* Ti4BN2 [Cmcm]: anisotropic Eliashberg theory in r²SCAN superconducting temperature by anisotropic Eliashberg theory in r2SCAN, with any correction for spin-orbit coupling 0.0 K
* Li₁₃Ag₃ [Amm2]: anisotropic Eliashberg theory in r²SCAN superconducting temperature by anisotropic Eliashberg theory in r2SCAN, with any correction for spin-orbit coupling 0.4 K
* RhCu₄ [I4/m]: anisotropic Eliashberg theory in r²SCAN superconducting temperature by anisotropic Eliashberg theory in r2SCAN, with any correction for spin-orbit coupling 0.0 K
* CaBe2Ge2-type SmNi₂As₂: anisotropic Eliashberg theory in r²SCAN superconducting temperature by anisotropic Eliashberg theory in r2SCAN, with any correction for spin-orbit coupling 1.4 K
* CaPdIn [P6̄2m], spin-orbit: if heavy: anisotropic Eliashberg theory in r²SCAN superconducting temperature by anisotropic Eliashberg theory in r2SCAN, with any correction for spin-orbit coupling 0.9 K
* Y₂Rh₃In₅ [Cmc2₁]: anisotropic Eliashberg theory in r²SCAN superconducting temperature by anisotropic Eliashberg theory in r2SCAN, with any correction for spin-orbit coupling 0.8 K
* SrPd [Cmcm]: anisotropic Eliashberg theory in r²SCAN superconducting temperature by anisotropic Eliashberg theory in r2SCAN, with any correction for spin-orbit coupling 0.0 K
* Zr₄SiC₂ [Cmcm]: anisotropic Eliashberg theory in r²SCAN superconducting temperature by anisotropic Eliashberg theory in r2SCAN, with any correction for spin-orbit coupling 1.0 K
* YCu₆In₆ [Immm]: anisotropic Eliashberg theory in r²SCAN superconducting temperature by anisotropic Eliashberg theory in r2SCAN, with any correction for spin-orbit coupling 0.0 K
* Y₅Al₂O₂ [Imma]: anisotropic Eliashberg theory in r²SCAN superconducting temperature by anisotropic Eliashberg theory in r2SCAN, with any correction for spin-orbit coupling 0.5 K
* AuBe5-type ZrCu₅: anisotropic Eliashberg theory in r²SCAN superconducting temperature by anisotropic Eliashberg theory in r2SCAN, with any correction for spin-orbit coupling 1.0 K
* Rh₃S₈ [R3̄]: anisotropic Eliashberg theory in r²SCAN superconducting temperature by anisotropic Eliashberg theory in r2SCAN, with any correction for spin-orbit coupling 0.6 K